B3LYP-D4/C-PCM with no outer waters run on [Sn(C2H6O7P2)(OH)(H2O)]- in aqueous media, distorted seesaw, singlet, ligand bound by 2 phosphoryl O, protonated at alcohol O and phosphoryl O ×2; ligand, in any protonation state: 1-hydroxyethane-1,1-diphosphonate finished: minimum Sn–O_phosphoryl distance = 2.195 Å, longest bond length from Sn to the ligand's phosphoryl O = 2.264 Å, Sn–O distance to the hydroxido ligand = 2.162 Å, Sn–OH2 bond length = 2.703 Å
RPBE on rescaled r2SCAN geometries run on TiAlN2 (I41/amd), Ar interstitial defect, Ar on the N site with that N pushed off-site, p(Ar) = 1 bar, provided no compound forms (remark: not checked against measurements; the small cell strains the interstitial, raising its energy) finished: log₁₀ solubility of Ar (Ar/host atomic ratio) at 100 °C = -191.8, log₁₀ solubility of Ar (Ar/host atomic ratio) at 400 °C = -109.5, log₁₀ solubility of Ar (Ar/host atomic ratio) at 800 °C = -71.3
HSE06 run on N vacancy close to the GaN(0001)/Al2SiO5 interface, GaN side of interface 2, the N-face (000-1) of GaN facing Al2SiO5, 6.1 Å in, 4 Ga neighbours (remark: one site in one model; not converged with the cell's size; an unsure charge correction; this method missed its lab check) finished: (+3/+1) charge transition level above the VBM of GaN = 0.90 eV, trap depth below the GaN conduction band edge, +3/+1 transition = 2.31 eV, +3/+1 CTL referenced to the VBM of amorphous Al2SiO5 = 1.85 eV, (+3/+1) charge transition level below the CBM of amorphous Al2SiO5 = 3.86 eV
ωB97M-V//ωB97X-D3(BJ) run on gas-phase dissociation Sc(NMe2)3⁺ → Sc(NMe2)2⁺ + NMe2 (remark: not checked against measurements) finished: ΔE of dissociation at 0 K = 1.97 eV
r²SCAN run on palladium solute at the Σ7 CSL symmetric tilt boundary (321)[-111] in fcc copper, solute concentration at the boundary of 1 atom/0.96 nm² (remark: only its sign was checked against measurements) finished: Δ(2γ_int) per solute atom in the Rice-Wang model, solute in the as-cleaved position (negative = embrittling) = 0.19 eV, segregation-induced change in ideal work of fracture per unit area, solute staying at its as-cleaved site = 0.03 J/m2
optB88-vdW//rev-vdW-DF2 run on adsorbed 1,5-COD layer on Ir(100), 1.19 nm² cell, cod: 1,5-cyclooctadiene (remark: not checked against measurements; a forced packing, past saturation) finished: mean adsorption energy (per adsorbate, negative for favorable adsorption) at a surface density of 4.2 nm⁻² = -0.82 eV
r²SCAN run on NbN (P-6m2), F interstitial defect, most favorable position, F surrounded by 3 Nb and 6 N atoms (remark: rough, from a coarse k-mesh) finished: relaxation volume = 10.3 Å3
HSE06-D3(BJ)//r2SCAN+rVV10 with a ωB97M-V cluster correction run on β-Si3N4(0001) surface with 6.0 NH2/nm² and 6.0 NH/nm², reaction Ta-N-H* + TiCl4 → Ta-N-TiCl3* + HCl (next cycle's ligand exchange; following N-H* + TaCl5 → N-TaCl4* + HCl and then N-TaCl4* + NH3 → N-TaCl3(NH2)* + HCl and then N-TaCl3(NH2)* + NH3 → N-TaCl2(NH2)2* + HCl and then N-TaCl2(NH2)2* + NH3 → N-TaCl(NH2)3* + HCl and then N-TaCl(NH2)3* + NH3 → N-Ta(NH2)4* + HCl; the grafted Ta is bonded to one NH of the surface), slab area 1.50 nm² per cell (remark: r2SCAN+rVV10 missed its lab check on barriers; a higher saddle may lie on the way; the saddle covers only a later part of the step; the saddle covers only part of the step) finished: transition-state energy relative to the adsorbed products = 0.14 eV
r²SCAN run on BAs (F-43m), [111] tensile test under a steady hydrostatic tensile preload of 2 GPa, otherwise free to deform, stress and strain zeroed after preloading finished: true stress at 14.1% tensile strain = 26.0 GPa, true stress at 15% tensile strain = 25.9 GPa, true stress at 16.2% tensile strain = 25.1 GPa, true stress at 17.5% tensile strain = 23.3 GPa
r²SCAN run on ordered Hf0.5Zr0.5O2 (P-1), C interstitial defect, ordered alloy (remark: the spin is unsure; a lower state may be missing) finished: number of unpaired electrons in the -2 charge state = 0.0
r²SCAN run on diamond-cubic Ge (Fd-3m), Hg on Ge's site, in its lowest form at each charge (remark: the spin is unsure) finished: (0/-) level relative to the valence band maximum = 0.04 eV, pressure dependence of the (0/-1) level above EV, d(ET − EV)/dP = 2 meV/GPa, d[EC − ε(0/-1)]/dP = 45 meV/GPa; vs lab value: Ge (Fd-3m): defect level above the valence band 0.087 eV (single crystal, for Hg, first acceptor level)
optB88-vdW//rev-vdW-DF2 run on splitting of adsorbed SiH3Cl into adsorbed SiH3 and one Cl adatom on the Si-terminated (112) face of tetragonal MoSi2 precovered with chlorine at an areal density of 8.1 atoms/nm², cell cross-section 1.24 nm^2 (remark: the same calculation in rev-vdW-DF2 missed its lab check on clean surfaces' barriers; the layer has a lower arrangement that the search missed; the surface itself rearranges; may include a further rebuilding of the surface) finished: apparent activation energy relative to the gas-phase reactant = 2.06 eV, ΔEa,app (covered − clean), with gas-phase reference states = 2.05 eV
RPBE//r2SCAN+rVV10 run on reconstructed α-cristobalite SiO2(101) with NH2, after adsorbing 1.2 HCl per nm², reaction HCl(g) → HCl(surface, split or whole), 1.63 nm^2 surface supercell (remark: not checked against measurements; the surface is metastable, as it has a lower form) finished: average reaction energy from zero to this coverage = -0.54 eV, mean differential reaction energy over the coverage step from 0.6 per nm² to this coverage = -0.71 eV
ωB97M(2) with measured sublimation enthalpies and rev-vdW-DF2's formation energy of the solid run on reaction Ti(CH3)2Cp2(g) + SiH3CH3(g) → TiSi(s) + 16/7 CpH(g) + H2(g) + 11/7 CH4(g) (remark: the same calculation in ωB97M-V missed its lab check) finished: heat of reaction at 298 K (ΔH) = 0.26 eV
ωB97X-D3(BJ) run on gaseous Pd(OH)(hfac)⁺, doublet, cation of: (hexafluoroacetylacetonato)(hydroxo)palladium finished: ZPE = 2.225 eV
LDA on r2SCAN+rVV10 geometries run on vacuum-separated ZrO2 (100) slab containing 6 cation planes and constructed from the non-centrosymmetric orthorhombic structure (space group Pca2_1), polar axis: c, supercell: 1×2 (51 Å²), surfaces: bare, defects per supercell: 2 Sm_Zr + 1 V_O, dopant position: second cation layer (remark: not checked against measurements) finished: Sm doping energy relative to bixbyite Sm2O3 as reactant and monoclinic ZrO2 as product = 0.329 eV per Sm, doping-induced change in the vacuum level difference (dopant-side surface minus opposite surface) = -0.40 eV
r²SCAN run on ZnO (P63mc), Hg replacing Zn at a mixed edge–screw threading dislocation with an a+c Burgers vector, b = (1/3)⟨11-23⟩, u = [0001], gliding on (1-100), lowest-energy core of those found, linear defect density 1/(10.4 Å) finished: dNN(Hg) at the dislocation core, q = 0 = 2.17 Å, net atomic charge of Hg at the dislocation core from Löwdin population analysis, charge state 0 = 1.24 e, distance of the lowest-energy site from the dislocation core centre, charge state 0 = 4.8 Å, excess Voronoi cell volume in the defect-free core at its preferred segregation site (charge state 0) = 7.2 %
rev-vdW-DF2//r2SCAN+rVV10 run on amorphous form of ZrF4, reaction Zr(PMe3)* + PMe3(g) → Zr(PMe3)2* at a top Zr atom (originally bonded to 6 F), 1.39 nm^2 surface supercell (remark: not checked against measurements; a state may be metastable; one site of one small amorphous model) finished: ΔE_uptake of the ligand = -0.69 eV
RPBE on rescaled rev-vdW-DF2 geometries run on interstitial O beneath the Si-terminated C49-TiSi2(021) surface, axes a < c < b, the most weakly bound atom of an adsorbed layer of 9.8 O atoms/nm² (8 per cell), with the others left on the surface, most stable site up to 2.37 Å deep (remark: the same calculation in rev-vdW-DF2 missed its lab check on pure metals; the real surface would probably be partly covered by its own adatoms; the layer reconstructs the surface, and other reconstructions may be lower; a whole plane shifted sideways, so it may depend on the slab's size; metastable, as a structure with another adatom moved lies over 1 eV lower) finished: E − E(O on surface) = 0.79 eV
LC-ωPBE-D3(BJ)/SMD//B3LYP-D4 run on oxidative attack of H2O2 on the Ga–P bond of the Ga(OH)2(H2O)–PH2 cluster model of GaP in water, reactants plus 4 explicit H2O, etchant conc. 1 M, multistep oxidative route (remark: this method missed its lab check; the metal has fewer neighbors than in many solids, so may react far more easily than its film; the metal may hold too few waters; ωB97M-V's barriers on metals are below measured ones) finished: Gibbs energy of activation at 25 °C taken as the largest increase from the reactants or any preceding minimum = 119.5 kJ mol⁻¹, per-bond log10 TST rate (rate in s⁻¹) for 1 M etchant at T = 25 °C = -8.1
ωB97M-V//r2SCAN+rVV10 run on HfF4 surface with (100) orientation, ligand transfer F* + BCl3 → Cl* + BFCl2, which hands Cl to a top Hf atom (originally bonded to 6 F; already with 1 Cl in place of as many F), 1.52 nm^2 surface supercell (remark: r2SCAN+rVV10 missed its lab check on barriers; a more strongly bound state lies off this path; no saddle was found) finished: effective barrier including desorption, defined as the largest rise from any state to a later state = 0.51 eV
HSE06 run on 3C-SiC (F-43m), Fe atom occupying a Si lattice site, 3C polytype, charge 0, spin 2, about C3v symmetry, nucleus: Fe with 4 C at 1.97 to 1.99 Å, part of the defect and with the most spin (remark: may be spin-contaminated) finished: net spin within the atom's Voronoi cell = 3.628 electrons, integrated s spin density inside the atomic PAW sphere = 0.024 electrons, local p-channel spin population (PAW-sphere projection) = 0.092 electrons, d contribution to the site's PAW-sphere spin magnetisation = 3.389 electrons
HISS run on an O vacancy holding one H in amorphous In-W-Zn oxide (In:W:Zn = 3:1:2) (remark: a learned potential made the glass; not checked against measurements; leaves out levels buried in the valence band) finished: standard deviation over sites of the occupied Kohn-Sham defect level, charge -1 = 0.39 eV
r²SCAN run on amorphous In-Ga-Zn oxide (In:Ga:Zn = 3:1:2), O atom (bonded to 1 Ga and 2 Zn; 3.00 Å from the defect) at an O vacancy with one H 4.0 Å away (charge -1; as H on metal; the missing O was bonded to 2 In and 2 Zn; the metals nearest to the vacant site are In at 1.3 Å, In at 1.7 Å, In at 2.8 Å, Zn at 3.8 Å and Ga at 3.8 Å) (remark: such values missed their lab check; a learned potential made the glass; metals trap two of the electrons, and in HSE06 such forms are almost never as stable as charge +1; the sign means little, as η is near 1) finished: ¹⁷O quadrupole coupling constant (C_Q) = 4.63 MHz, quadrupole asymmetry parameter η = 0.95